Relaxed structures from a DFT study of CH3OH adsorbed on Al-terminated D023-ZrAl3(110)

They can include metastable forms and reference structures, such as a clean host or a free molecule. Learned potentials proposed many of the starting structures, and made any amorphous part.

A slab (Al66CH4OZr18), relaxed in rev-vdW-DF2 with the first 48 atoms held:
90
Lattice="12.1265 0 0 -0.2084 12.1247 0 0 0 25" pbc="T T F"
Al 6.063 0 6
Al 0.993 1.01 6
Al 8.05 2.021 6
Al 2.979 3.031 6
Al 10.036 4.042 6
Al 4.966 5.052 6
Al -0.104 6.062 6
Al 6.952 7.073 6
Al 1.882 8.083 6
Al 8.938 9.094 6
Al 3.869 10.104 6
Al 10.925 11.114 6
Al 3.529 0.505 7.417
Zr 10.662 1.439 7.417
Zr 5.437 2.602 7.417
Al 0.444 3.537 7.417
Al 7.502 4.546 7.417
Zr 2.508 5.481 7.417
Zr 9.41 6.644 7.417
Al 4.416 7.579 7.417
Al 11.474 8.588 7.417
Zr 6.481 9.523 7.417
Zr 1.256 10.685 7.417
Al 8.389 11.62 7.417
Al 6.063 0 8.834
Al 0.993 1.01 8.834
Al 8.05 2.021 8.834
Al 2.979 3.031 8.834
Al 10.036 4.042 8.834
Al 4.966 5.052 8.834
Al -0.104 6.062 8.834
Al 6.952 7.073 8.834
Al 1.882 8.083 8.834
Al 8.938 9.094 8.834
Al 3.869 10.104 8.834
Al 10.925 11.114 8.834
Zr 3.451 0.581 10.25
Al 10.584 1.516 10.25
Al 5.515 2.525 10.25
Zr 0.522 3.46 10.25
Zr 7.423 4.623 10.25
Al 2.43 5.558 10.25
Al 9.488 6.567 10.25
Zr 4.495 7.502 10.25
Zr 11.396 8.665 10.25
Al 6.403 9.599 10.25
Al 1.334 10.608 10.25
Zr 8.467 11.543 10.25
Al 6.063 0.001 11.57
Al 8.051 2.021 11.585
Al 10.036 4.04 11.585
Al 12.02 6.059 11.584
Al 1.88 8.079 11.57
Al 3.868 10.106 11.609
Al 1.011 1.022 11.726
Al 2.966 3.017 11.723
Al 4.979 5.066 11.722
Al 6.935 7.062 11.725
Al 8.949 9.106 11.72
Al 10.914 11.101 11.719
Zr 10.659 1.445 13.049
Zr 5.446 2.598 13.047
Zr 2.499 5.484 13.047
Zr 9.413 6.635 13.048
Zr 1.262 10.667 13.045
Zr 6.471 9.538 13.056
Al 3.484 0.543 13.38
Al 0.513 3.465 13.425
Al 7.436 4.612 13.421
Al 4.463 7.538 13.429
Al 11.399 8.649 13.408
Al 8.463 11.558 13.413
Al 6.091 0.01 14.198
Al 8.055 2.026 14.233
Al 10.037 4.04 14.234
Al 12.018 6.056 14.232
Al 1.856 8.07 14.204
Al 3.883 10.114 14.345
Al 2.976 3.008 14.549
Al 4.97 5.067 14.545
Al 6.935 7.069 14.548
Al 8.942 9.101 14.545
Al 10.925 11.108 14.547
Al 1.018 1.002 14.557
H 2.443 10.579 16.23
O 3.396 10.327 16.305
H 4.193 0.136 16.909
H 5.133 10.911 17.231
C 4.08 11.215 17.238
H 3.652 11.077 18.238

A slab (Al66CH4OZr18), relaxed in rev-vdW-DF2 with the first 48 atoms held:
90
Lattice="12.1265 0 0 -0.2084 12.1247 0 0 0 25" pbc="T T F"
Al 6.063 0 6
Al 0.993 1.01 6
Al 8.05 2.021 6
Al 2.979 3.031 6
Al 10.036 4.042 6
Al 4.966 5.052 6
Al -0.104 6.062 6
Al 6.952 7.073 6
Al 1.882 8.083 6
Al 8.938 9.094 6
Al 3.869 10.104 6
Al 10.925 11.114 6
Al 3.529 0.505 7.417
Zr 10.662 1.439 7.417
Zr 5.437 2.602 7.417
Al 0.444 3.537 7.417
Al 7.502 4.546 7.417
Zr 2.508 5.481 7.417
Zr 9.41 6.644 7.417
Al 4.416 7.579 7.417
Al 11.474 8.588 7.417
Zr 6.481 9.523 7.417
Zr 1.256 10.685 7.417
Al 8.389 11.62 7.417
Al 6.063 0 8.834
Al 0.993 1.01 8.834
Al 8.05 2.021 8.834
Al 2.979 3.031 8.834
Al 10.036 4.042 8.834
Al 4.966 5.052 8.834
Al -0.104 6.062 8.834
Al 6.952 7.073 8.834
Al 1.882 8.083 8.834
Al 8.938 9.094 8.834
Al 3.869 10.104 8.834
Al 10.925 11.114 8.834
Zr 3.451 0.581 10.25
Al 10.584 1.516 10.25
Al 5.515 2.525 10.25
Zr 0.522 3.46 10.25
Zr 7.423 4.623 10.25
Al 2.43 5.558 10.25
Al 9.488 6.567 10.25
Zr 4.495 7.502 10.25
Zr 11.396 8.665 10.25
Al 6.403 9.599 10.25
Al 1.334 10.608 10.25
Zr 8.467 11.543 10.25
Al 6.066 0.002 11.584
Al 8.051 2.021 11.585
Al 10.036 4.04 11.585
Al -0.105 6.063 11.57
Al 1.88 8.084 11.609
Al 3.872 10.107 11.57
Al 1.006 1.021 11.719
Al 2.967 3.02 11.72
Al 4.976 5.069 11.725
Al 6.938 7.059 11.722
Al 8.953 9.107 11.723
Al 10.913 11.097 11.726
Zr 10.656 1.442 13.049
Zr 5.446 2.599 13.049
Zr 9.413 6.634 13.047
Zr 6.478 9.531 13.047
Zr 1.274 10.679 13.045
Zr 2.492 5.49 13.056
Al 3.467 0.579 13.407
Al 0.507 3.464 13.413
Al 7.434 4.611 13.421
Al 4.457 7.533 13.43
Al 11.434 8.632 13.379
Al 8.462 11.552 13.425
Al 6.07 0.004 14.231
Al 8.051 2.019 14.234
Al 10.031 4.036 14.233
Al 12.012 6.034 14.198
Al 3.881 10.13 14.204
Al 1.871 8.067 14.346
Al 1 1.01 14.547
Al 2.971 3.027 14.545
Al 4.969 5.069 14.547
Al 6.936 7.068 14.545
Al 8.961 9.098 14.549
Al 10.934 11.09 14.556
H 1.398 9.509 16.22
O 1.646 8.556 16.305
H 11.826 7.981 16.879
H 1.036 6.828 17.232
C 0.739 7.882 17.227
H 0.862 8.316 18.226

A slab (Al66CH4OZr18), relaxed in rev-vdW-DF2 with the first 48 atoms held:
90
Lattice="12.1265 0 0 -0.2084 12.1247 0 0 0 25" pbc="T T F"
Al 6.063 0 6
Al 0.993 1.01 6
Al 8.05 2.021 6
Al 2.979 3.031 6
Al 10.036 4.042 6
Al 4.966 5.052 6
Al -0.104 6.062 6
Al 6.952 7.073 6
Al 1.882 8.083 6
Al 8.938 9.094 6
Al 3.869 10.104 6
Al 10.925 11.114 6
Al 3.529 0.505 7.417
Zr 10.662 1.439 7.417
Zr 5.437 2.602 7.417
Al 0.444 3.537 7.417
Al 7.502 4.546 7.417
Zr 2.508 5.481 7.417
Zr 9.41 6.644 7.417
Al 4.416 7.579 7.417
Al 11.474 8.588 7.417
Zr 6.481 9.523 7.417
Zr 1.256 10.685 7.417
Al 8.389 11.62 7.417
Al 6.063 0 8.834
Al 0.993 1.01 8.834
Al 8.05 2.021 8.834
Al 2.979 3.031 8.834
Al 10.036 4.042 8.834
Al 4.966 5.052 8.834
Al -0.104 6.062 8.834
Al 6.952 7.073 8.834
Al 1.882 8.083 8.834
Al 8.938 9.094 8.834
Al 3.869 10.104 8.834
Al 10.925 11.114 8.834
Zr 3.451 0.581 10.25
Al 10.584 1.516 10.25
Al 5.515 2.525 10.25
Zr 0.522 3.46 10.25
Zr 7.423 4.623 10.25
Al 2.43 5.558 10.25
Al 9.488 6.567 10.25
Zr 4.495 7.502 10.25
Zr 11.396 8.665 10.25
Al 6.403 9.599 10.25
Al 1.334 10.608 10.25
Zr 8.467 11.543 10.25
Al 6.061 -0.001 11.603
Al 8.051 2.021 11.575
Al 10.037 4.043 11.584
Al -0.105 6.062 11.585
Al 1.881 8.081 11.584
Al 3.865 10.103 11.572
Al 1.008 1.024 11.723
Al 2.97 3.014 11.724
Al 4.979 5.063 11.719
Al 6.939 7.062 11.719
Al 8.949 9.111 11.725
Al 10.912 11.101 11.722
Zr 10.659 1.449 13.047
Zr 2.5 5.484 13.047
Zr 9.417 6.64 13.048
Zr 1.26 10.676 13.049
Zr 5.454 2.593 13.051
Zr 6.464 9.531 13.051
Al 3.494 0.548 13.417
Al 0.511 3.473 13.417
Al 7.44 4.618 13.411
Al 4.48 7.503 13.404
Al 11.405 8.653 13.423
Al 8.435 11.572 13.409
Al 8.061 2.047 14.212
Al 10.041 4.046 14.232
Al -0.104 6.062 14.234
Al 1.877 8.077 14.231
Al 3.857 10.072 14.201
Al 6.086 0.018 14.331
Al 1.011 1.018 14.547
Al 2.977 3.014 14.544
Al 4.975 5.054 14.544
Al 6.945 7.07 14.545
Al 8.936 9.111 14.55
Al 10.907 11.111 14.546
O 5.983 11.919 16.343
H 6.02 10.947 16.487
H 5.221 1.479 16.99
H 3.999 12.123 17.034
C 5.209 0.409 17.228
H 5.513 0.242 18.269

A slab (Al66CH4OZr18), relaxed in rev-vdW-DF2 with the first 48 atoms held:
90
Lattice="12.1265 0 0 -0.2084 12.1247 0 0 0 25" pbc="T T F"
Al 6.063 0 6
Al 0.993 1.01 6
Al 8.05 2.021 6
Al 2.979 3.031 6
Al 10.036 4.042 6
Al 4.966 5.052 6
Al -0.104 6.062 6
Al 6.952 7.073 6
Al 1.882 8.083 6
Al 8.938 9.094 6
Al 3.869 10.104 6
Al 10.925 11.114 6
Al 3.529 0.505 7.417
Zr 10.662 1.439 7.417
Zr 5.437 2.602 7.417
Al 0.444 3.537 7.417
Al 7.502 4.546 7.417
Zr 2.508 5.481 7.417
Zr 9.41 6.644 7.417
Al 4.416 7.579 7.417
Al 11.474 8.588 7.417
Zr 6.481 9.523 7.417
Zr 1.256 10.685 7.417
Al 8.389 11.62 7.417
Al 6.063 0 8.834
Al 0.993 1.01 8.834
Al 8.05 2.021 8.834
Al 2.979 3.031 8.834
Al 10.036 4.042 8.834
Al 4.966 5.052 8.834
Al -0.104 6.062 8.834
Al 6.952 7.073 8.834
Al 1.882 8.083 8.834
Al 8.938 9.094 8.834
Al 3.869 10.104 8.834
Al 10.925 11.114 8.834
Zr 3.451 0.581 10.25
Al 10.584 1.516 10.25
Al 5.515 2.525 10.25
Zr 0.522 3.46 10.25
Zr 7.423 4.623 10.25
Al 2.43 5.558 10.25
Al 9.488 6.567 10.25
Zr 4.495 7.502 10.25
Zr 11.396 8.665 10.25
Al 6.403 9.599 10.25
Al 1.334 10.608 10.25
Zr 8.467 11.543 10.25
Al 8.049 2.019 11.603
Al 10.036 4.043 11.575
Al -0.103 6.063 11.584
Al 1.882 8.083 11.585
Al 3.866 10.102 11.584
Al 5.854 12.122 11.572
Al 1.004 1.024 11.719
Al 2.969 3.018 11.719
Al 4.983 5.062 11.725
Al 6.939 7.06 11.722
Al 8.952 9.109 11.723
Al 10.907 11.104 11.724
Zr 2.504 5.488 13.048
Zr 9.419 6.641 13.047
Zr 6.472 9.526 13.049
Zr 1.259 10.677 13.047
Zr 10.653 1.456 13.051
Zr 5.446 2.585 13.051
Al 3.452 0.567 13.404
Al 0.516 3.476 13.41
Al 7.453 4.591 13.411
Al 4.483 7.51 13.423
Al 11.409 8.654 13.417
Al 8.433 11.586 13.416
Al 10.062 4.053 14.212
Al -0.1 6.068 14.232
Al 1.882 8.083 14.234
Al 3.862 10.098 14.231
Al 5.823 12.112 14.202
Al 8.066 2.043 14.332
Al 0.995 1.019 14.544
Al 2.976 3.023 14.545
Al 4.983 5.05 14.549
Al 6.949 7.055 14.546
Al 8.946 9.112 14.546
Al 10.907 11.111 14.544
O 7.846 2.131 16.344
H 6.875 2.117 16.496
H 8.16 0.163 17.041
H 9.585 1.253 16.98
C 8.52 1.186 17.228
H 8.345 1.485 18.269

A slab (Al66CH4OZr18), relaxed in rev-vdW-DF2 with the first 48 atoms held:
90
Lattice="12.1265 0 0 -0.2084 12.1247 0 0 0 25" pbc="T T F"
Al 6.063 0 6
Al 0.993 1.01 6
Al 8.05 2.021 6
Al 2.979 3.031 6
Al 10.036 4.042 6
Al 4.966 5.052 6
Al -0.104 6.062 6
Al 6.952 7.073 6
Al 1.882 8.083 6
Al 8.938 9.094 6
Al 3.869 10.104 6
Al 10.925 11.114 6
Al 3.529 0.505 7.417
Zr 10.662 1.439 7.417
Zr 5.437 2.602 7.417
Al 0.444 3.537 7.417
Al 7.502 4.546 7.417
Zr 2.508 5.481 7.417
Zr 9.41 6.644 7.417
Al 4.416 7.579 7.417
Al 11.474 8.588 7.417
Zr 6.481 9.523 7.417
Zr 1.256 10.685 7.417
Al 8.389 11.62 7.417
Al 6.063 0 8.834
Al 0.993 1.01 8.834
Al 8.05 2.021 8.834
Al 2.979 3.031 8.834
Al 10.036 4.042 8.834
Al 4.966 5.052 8.834
Al -0.104 6.062 8.834
Al 6.952 7.073 8.834
Al 1.882 8.083 8.834
Al 8.938 9.094 8.834
Al 3.869 10.104 8.834
Al 10.925 11.114 8.834
Zr 3.451 0.581 10.25
Al 10.584 1.516 10.25
Al 5.515 2.525 10.25
Zr 0.522 3.46 10.25
Zr 7.423 4.623 10.25
Al 2.43 5.558 10.25
Al 9.488 6.567 10.25
Zr 4.495 7.502 10.25
Zr 11.396 8.665 10.25
Al 6.403 9.599 10.25
Al 1.334 10.608 10.25
Zr 8.467 11.543 10.25
Al 6.064 0.001 11.585
Al 8.048 2.02 11.584
Al 10.036 4.04 11.575
Al -0.104 6.064 11.603
Al 1.883 8.086 11.572
Al 3.871 10.106 11.584
Al 1.006 1.023 11.722
Al 2.962 3.021 11.725
Al 4.976 5.065 11.719
Al 6.942 7.06 11.719
Al 8.956 9.104 11.724
Al 10.912 11.099 11.723
Zr 10.653 1.442 13.047
Zr 5.441 2.595 13.048
Zr 6.478 9.531 13.047
Zr 1.265 10.682 13.049
Zr 2.499 5.498 13.051
Zr 9.419 6.627 13.051
Al 3.462 0.573 13.423
Al 0.492 3.492 13.409
Al 7.429 4.607 13.411
Al 4.493 7.516 13.404
Al 11.43 8.622 13.417
Al 8.455 11.554 13.417
Al 6.063 0 14.234
Al 8.045 2.015 14.232
Al 10.009 4.03 14.212
Al 1.914 8.095 14.201
Al 3.875 10.11 14.231
Al 12.005 6.039 14.332
Al 0.997 1.028 14.546
Al 2.962 3.033 14.549
Al 4.969 5.06 14.545
Al 6.95 7.064 14.544
Al 8.956 9.097 14.544
Al 10.918 11.096 14.547
O 0.108 5.935 16.342
H 1.081 5.914 16.483
H 10.535 6.873 17
H -0.129 7.913 17.04
C 11.605 6.904 17.233
H 11.783 6.6 18.272
